TaRhCoZn [F-43m] by r²SCAN (remark: doubtful: the cell is unstable against strain in DFT) → vL (polycrystal) 5.024 km/s, vt (polycrystal) 2.468 km/s, Debye temperature from elastic wave velocities 342.6 K
Cu2PbTe3 [Imm2], pressure: 2 GPa by optB86b-vdW → mean density of states in a window of roughly ±0.2 eV centred on EF 0.519 states/eV per atom